Calculated properties

Compound & Symmetry & System & Functional & Distance from the Mn atom to its nearest neighbour, P (charge +1) [Å] & Displacement of the Mn atom from the lattice site (charge +1) [Å] & Distance from the Mn atom to its nearest neighbour, P (charge 0) [Å] & Displacement of the Mn atom from the lattice site (charge 0) [Å] & Distance from the Mn atom to its nearest neighbour, P (charge -1) [Å] & Displacement of the Mn atom from the lattice site (charge -1) [Å] \\
\hline
ordered In$_{0.25}$Al$_{0.75}$P & P-43m & Mn$_\text{Al}$, alloy with an ordered atomic arrangement & HSE06 & 2.41 & 0.01 & 2.42 & 0.00 & 2.46 & 0.00 \\